Crystal, Space group, System, Functional, Remark, Result
lone Cr ad-atom on Au(100), -, -, PBEsol, the same calculation in r2SCAN+rVV10 missed its lab check on barriers, lowest hopping diffusion barrier 0.795 eV; activation energy for adatom exchange with a surface atom 0.324 eV
hafnium silicate (HfSiO4), I4_1/amd, "Si_Hf–Al_Si complex, charge 0, spin 1/2, about C1 symmetry, nucleus: Al with 4 O at 1.73 to 1.87 Å, part of the defect, 1.87 Å from the atom with the most spin", HSE06, "a lower, rearranged state exists; the isotropic part lacks core polarization", isotropic ²⁷Al HFCC -12.5 MHz; ²⁷Al dipolar hyperfine coupling b (A∥ = a_iso + 2b) 0.82 MHz
decomposition of adsorbed SiBr3Cl to adsorbed SiBr2Cl and adsorbed Br on the silicon-terminated (10-11) face of hexagonal MoSi2, -, -, RPBE//rev-vdW-DF2, not checked against measurements; the surface itself rearranges, reaction energy for separately adsorbed reactants and products -0.30 eV
gas-phase dissociative electron attachment e⁻ + BMe2(hfac) → BMe(hfac) + CH3⁻, -, hfac: hexafluoroacetylacetonato, PBE0-D3(BJ)//ωB97X-D3(BJ), not checked against measurements, thermochemical onset at 0 K 1.64 eV
the reaction CHC(O)CCHO* → CC(O)CCHO* + H* on Ir(100), -, -, harmonic transition-state theory on optB88-vdW//rev-vdW-DF2, the same calculation in rev-vdW-DF2 missed its lab check on barriers, "log10(kf/s⁻¹) at 200 °C 2.9; log10(kf/s⁻¹) at 300 °C 4.7; log10(kf/s⁻¹) at 400 °C 6.1; log10 of the site-normalized backward rate constant in s⁻¹ at unit coverages, 300 °C 6.5"
β-Si3N4(0001) with 6.0 NH2 and 6.0 NH per nm², -, "band of the bend of NH bonded to two Si (the lower in wavenumber of 2 such; one mode per cell) at the reacting site before the step N-H* + N-Hf(NH2)3* → (N)2Hf(NH2)2* + NH3 (earlier: HfCl4 binds at N-H and loses Cl as HCl, then NH3 replaces the grafted group's Cl with NH2, releasing HCl (three times)), 1.5 nm² cell", PBEsol, "not checked against measurements; rough, from few k-points", IR band intensity per simulation cell (sum over both field directions parallel to the surface) 390 km/mol
silicon-I, -, "Sb_Si–As_Si complex, total magnetization (μB): 1 for q = +1, 0 for q = 0", HISS, it has rearranged away from the named sites; the pair isn't bound at some charges; such values missed their lab check, "lattice relaxation energy in charge state +1, starting from the relaxed structure of charge state 0 0.76 eV"
an O vacancy with added NH near the interface of HfO2 on Si(001), -, "0.3 Å into the amorphous HfO2 from interface 1, the upper (001) face of Si against HfO2", HISS, one site in one model; the defect moves or rebonds away from this site; a nearby site is lower; the passivant doesn't stay bonded at the defect; includes a wider rearrangement of the stack; its depth differs with its charge; not checked against measurements, "binding energy of NH (positive for bound) referenced to the free NH radical, EF at the valence-band maximum of Si 8.32 eV; NH binding energy vs. the free radical, positive when bound, EF at Si mid-gap 6.91 eV"
Sn on Zn's site near the interface of amorphous Al2O3 on amorphous InGaZn4O7, -, "1.4 Å into the amorphous InGaZn4O7 from interface 2, at a site bonded to 4 O", HSE06, one site in one model; the glass itself may hold the carrier; includes a wider rearrangement of the stack; not converged with the cell's size; this method missed its lab check, (+2/0) charge transition level above the VBM of amorphous InGaZn4O7 2.22 eV; trap level (+2/0) below EC of a-InGaZn4O7 0.25 eV; (+2/0) charge transition level above the VBM of amorphous Al2O3 2.37 eV; trap level (+2/0) below EC of a-Al2O3 3.07 eV
amorphous SiO2 surface model (OH coverage = 4.1 nm⁻²), -, "band of the C-C stretch of CH3 bonded to C (mixed with the N-C stretch of CH3 bonded to N; the higher in wavenumber of 2 such; one mode per cell) at the reacting site before the step (O)2Hf(NEtMe)2* + H2O → (O)2Hf(NEtMe)(OH)* + HNEtMe (earlier: Hf(NEtMe)4 binds at O-H and loses NEtMe as HNEtMe, then the grafted group loses NEtMe as HNEtMe to another O-H), in-plane cell area of 1.5 nm²", PBEsol, "not checked against measurements; one small patch, and a learned potential made the glass", IR intensity per cell with the field normal to the surface 220 km/mol
non-crystalline In–Ga–Zn oxide with [In]:[Ga]:[Zn] = 2:3:1, -, "O atom (bonded to 1 In and 2 Ga; 3.05 Å from the defect) at an O vacancy (charge +2; the missing O was bonded to 1 In and 2 Ga; nearest metals Ga at 2.0 Å, In at 2.0 Å, Ga at 3.0 Å, Ga at 3.1 Å and Ga at 3.5 Å)", r²SCAN, such values missed their lab check; a learned potential made the glass, ¹⁷O quadrupole coupling C_Q (eQV_zz/h) 5.22 MHz; electric field gradient asymmetry parameter 0.84
YAl3N4, Cm, "Ce on Al's site, an ordered alloy, on the 2a site with 4 N neighbours at a mean 1.96 Å", r²SCAN, the spin is unsure, "number of unpaired electrons in the +1 charge state 0.0; number of unpaired electrons in the 0 charge state 1; number of unpaired electrons in the -1 charge state 2; m_loc(Ce), q = 0, PAW-sphere projection 0.86 μB; m_loc(Ce), q = -1, PAW-sphere projection 1.17 μB"
an O vacancy holding one H in amorphous In-Nb oxide (In:Nb = 5:1), -, -, r²SCAN, a learned potential made the glass; not checked against measurements, "spread (1σ) over sites in the reaction energy per H of H2 gas filling the vacancy, with charge 0 empty and +1 filled and the Fermi energy at the CBM 0.45 eV; spread (1σ) over sites in the reaction energy per H of H2 gas filling the vacancy, with charge +2 empty and +1 filled and the Fermi energy at the CBM 0.19 eV"
SnO2 (P42/mnm) with Br on 1.04% of the O sites (5.7×10²⁰ cm⁻³), -, "periodic array of neutral dopants, at the undoped r2SCAN lattice, site symmetry mm2, no spin-orbit coupling", TASK on r2SCAN geometries, "not checked against measurements; another form is close in energy, and other methods may prefer it", penetration of the Fermi level into the rigid conduction band of the undoped host filled with as many electrons 0.827 eV; rigid-band density of states at the Fermi level of the undoped host at the same electron concentration 1.2e+21 per eV per cm³
wurtzite aluminum nitride, -, "point defect Mg_Al, total magnetization (μB): 1 for q = 0, 0 for q = -1", r²SCAN, from an extrapolated curve; such values missed their lab check, "lattice relaxation energy in charge state 0, starting from the relaxed structure of charge state -1 0.37 eV; Huang–Rhys factor S for relaxation in charge state 0 from the geometry of charge state -1 5.6"
cubic gallium arsenide, -, "V_As–Si_As complex, charge -1, spin 1/2, about C1 symmetry, nucleus: Ga with 4 As at 2.45 to 2.46 Å, 4.13 Å from the atom with the most spin", r2SCAN on HSE06 geometries, this charge is never the stable one; the isotropic part lacks core polarization; in a test radical the isotropic part was over 25% off the all-electron value, Fermi contact term for ⁶⁹Ga 150 MHz; Ga-69 dipolar hyperfine constant A_dip (A∥ = A_iso + 2A_dip) 6.50 MHz
GaN (P63mc) with P on 1.39% of the N sites (6.1×10²⁰ cm⁻³), -, "periodic array of neutral dopants, at the undoped r2SCAN lattice, no spin-orbit coupling", LAK on r2SCAN geometries, not checked against measurements, "ΔE_VBM (doped minus undoped, host cores aligned) 0.047 eV; retained spectral weight at the valence band maximum (VBM) 95 %; P share of the VB edge 8.4 %; energy shift of the bottom of the conduction band on doping, with the cores of the host atoms lined up 0.045 eV; unfolded weight at the conduction band edge Ec 98 %; fraction of the conduction band edge state on phosphorus 0.5 %"
4H-SiC, P63mc, "S on Si's site, 4H polytype, charge 0, Cs symmetry, local vibrational mode: the 2nd highest of 4 found about its light atoms, mostly of atoms other than the defect's S, in a phonon gap", r²SCAN, "its lab check passed, but had no case like this", harmonic frequency 710 cm-1; harmonic frequency with ³⁴S substituted for the defect's ³²S 708 cm-1
copper (Cu), Fm-3m, "randomly distributed substitutional Zr on Cu sites, N_defects/N_sites = 5.8/100", r2SCAN on PBEsol geometries, -, approx. Cu share of PDOS(EF) 84 %; approx. Zr share of PDOS(EF) 16 %
dissociation of adsorbed TiI into adsorbed Ti and I on the Al-terminated Al3Ti(110) surface precovered with 10.7 C per nm², -, in-plane cell area 1.4 nm², rev-vdW-DF2, the layer has a lower arrangement that the search missed; the surface itself rearranges; may include a further rebuilding of the surface, "Ti-I separation at the saddle point for the dissociating bond 3.92 Å; ν‡ (magnitude of the imaginary frequency, fixed slab) 34 cm-1; ZPVE correction to the forward barrier height 0.00 eV"
the aqueous cleavage of the Sn-O bond of SnF3-OSn(OH)3 (a cluster model of SnO2) by HF, -, "3 further explicit waters, etchant at 1 mol/L, a path on which the metal first binds the new group", ωB97M-V/C-PCM//B3LYP-D4, "this method missed its lab check; the change with temperature is unreliable; the metal has fewer neighbors than in many solids, so may react far more easily than its film; the metal may hold too few waters; ωB97M-V's barriers on metals are below measured ones; forms with a further bridge, which can be much lower, were left out", per-bond log10 TST rate (rate in s⁻¹) for 1 M etchant at T = 80 °C 1.9
amorphous Ga-Zn oxide (Ga:Zn = 2:1), -, "Ga atom (bonded to 5 O; to 4 O without the defect; 2.43 Å from the defect) at interstitial H (charge -1; as a hydroxyl; nearest metals Ga at 2.4 Å, Zn at 2.7 Å, Ga at 2.8 Å, Ga at 3.0 Å and Ga at 3.0 Å)", HSE06 on r2SCAN geometries, such values missed their lab check; a learned potential made the glass; metals trap two of the electrons, ⁷¹Ga NMR quadrupolar coupling parameter C_Q 16.0 MHz
HfO2, Pca21, "Al on Hf's site next to Si on Hf's site, charge 0, spin 1/2, about C1 symmetry, nucleus: Al with 5 O at 1.86 to 1.95 Å, part of the defect, 1.95 Å from the atom with the most spin", HSE06, "a lower, rearranged state exists; the electron may be partly the host's own", ²⁷Al nuclear quadrupole coupling constant (NQCC) -4.43 MHz; asymmetry parameter η 0.81; spin-up minus spin-down electron count in the atom's Voronoi cell -0.010 electrons; local s-channel spin population (PAW-sphere projection) -0.003 electrons; p-orbital spin population in the atom's PAW sphere -0.005 electrons; d-orbital spin population in the atom's PAW sphere -0.002 electrons
Re4 cluster adsorbed on monolayer MoS2, -, "most favorable adsorption geometry found, cluster unreacted with the surface", PBEsol, the same calculation in r2SCAN+rVV10 missed its lab check; the intact adatom is only metastable; rests on an intact structure that is metastable against reacting with the surface, "binding energy per atom relative to isolated adatoms (positive = bound) 2.88 eV; binding energy of one atom to the rest of the adsorbed cluster, relative to an isolated adatom (positive if bound) 4.66 eV"
hydroxylated α-Al2O3(0001) termination with 15.3 μ-OH/nm², -, "Al atom (bonded to 3 H and N, and to O of the surface) of intact adsorbed AlH3(NEtMe2), at a coverage of 0.73/nm²", HSE06 ΔSCF on r2SCAN+rVV10 geometries, "its lab check passed, but had no case like this", Al 2p3/2 BE shift from the substrate signal -0.11 eV
the product complex of the gas-phase ligand exchange SiHCl3 + In(CH3)3 → SiHCl2CH3 + In(CH3)2Cl, -, singlet, PW6B95-D3(BJ)//ωB97X-D3(BJ), not checked against measurements, relative enthalpy at 298 K (vs. separated reactants) -118.5 kJ/mol
Al(CH3)2Cp adsorbed on Al/Ru-terminated RuAl(110), -, -, detailed balance with unit sticking on optB88-vdW//rev-vdW-DF2, "the same calculation in rev-vdW-DF2 missed its lab check on binding energies; an adsorbate's ring lies on the surface, and has nearly left its metal; some starts fell apart, so it may be short-lived", log10 k_des (s⁻¹) at 200 °C -9.7; log10 k_des (s⁻¹) at 300 °C -4.4; log10 k_des (s⁻¹) at 400 °C -0.7
tantalum (Ta), Im-3m, "point defect P_i, PH3/H2 atmosphere at 1 bar per gas, in the absence of compound formation", PBEsol on rescaled r2SCAN geometries, not checked against measurements, log10 of the phosphorus solubility (atoms per host atom) at 100 °C -4.3; log10 of the phosphorus solubility (atoms per host atom) at 400 °C -2.0
hydrogenated amorphous silicon carbide (SiC:H) with 42% H (modelled as Si40C44H60), -, "reaction Si-Si + H2S → Si-SH + H-Si of one molecule with one Si-Si bond, at one 2.31 Å bond picked as typical, with the attacked Si bonded to 1 H, 2 C and 1 Si, and the leaving Si to 2 C and 2 Si at angles of 103°, 113° and 114° to the bond", rev-vdW-DF2 on r2SCAN+rVV10 geometries, not checked against measurements; the glass is a bond-switching model, pre-reaction complex (PRC) formation energy from the free gas molecule and the empty glass host 0.36 eV
low-density amorphous structure of InGaZnO4 at 5.53 grams per cubic centimetre, -, "O atom (bonded to 3 In; 2.95 Å from the defect) at an O vacancy with one H 2.5 Å away (charge -1; as H on metal; the missing O was bonded to 4 In; the metals nearest to the vacant site are In at 1.9 Å, In at 2.0 Å, In at 2.5 Å, In at 2.7 Å and Ga at 3.6 Å)", HSE06 on r2SCAN geometries, "such values missed their lab check; a learned potential made the glass; metals trap two of the electrons, and in HSE06 such forms are almost never as stable as charge +1; includes a lasting rearrangement of the glass", ¹⁷O quadrupole coupling C_Q (eQV_zz/h) 3.70 MHz
Al(CH3)* + H* → CH4* + Al* on NiAl(100) (Al termination), -, -, optB88-vdW//rev-vdW-DF2, this method puts whole depositions too far uphill, reaction energy for separately adsorbed reactants and products 0.50 eV
"cation–anion codoped Pca2₁ HfO2 (Y on 3.12% of cation sites, H on 1.56% of anion sites)", -, "stress-free, one Hf31YO63H SQS, homogeneous ferroelectric reversal along the tetragonal-mediated path", PBEsol, the same calculation in r2SCAN+rVV10 missed its lab check; real films switch at far lower fields, "intrinsic coercive field from max. dE/dP along the path, forward switching 16.6 MV/cm; Ec (intrinsic, max. path slope, backward) 16.3 MV/cm"